First-principles data

r2SCAN meta-GGA gives an O atom (bonded to 1 In and 2 Zn; to 2 In and 2 Zn without the defect; 2.21 Å from the defect) at interstitial H (charge -1; as a hydroxyl; nearest metals In at 2.5 Å, Zn at 2.6 Å, In at 2.8 Å, Zn at 2.8 Å and Zn at 2.8 Å) in low-density amorphous InGaZnO₄ (4.75 g/cm³) (remark: not checked against measurements; a learned potential made the glass; metals trap two of the electrons, and in HSE06 such forms are almost never as stable as charge +1; includes a lasting rearrangement of the glass; without the cell's charged background, about 0.2 eV higher per unit of positive charge; with the core hole its sign may differ) an initial-state ΔBE(O 1s) vs. the O mean in the defect-free film of 0.29 eV and an initial-state ΔBE(O 1s) vs. the same atom without the defect of 0.10 eV.